crystal & space group & functional & crystallographic density D$_{x}$ [g cm⁻³] & energy relative to competing phases [meV atom⁻¹] & cohesive energy (E$_{coh}$) [eV/atom] & measured \\
\hline
(H$_{3}$O)Cl·H$_{2}$O & #4 & r2SCAN+rVV10 & 1.45 & 18 & 3.33 & HCl(H2O)2 (solid, P21/c): density = 1.46 g/cm³ \\
NbCrF$_{6}$ & #2 & r2SCAN+rVV10 & 4.07 & 69 & 5.05 & - \\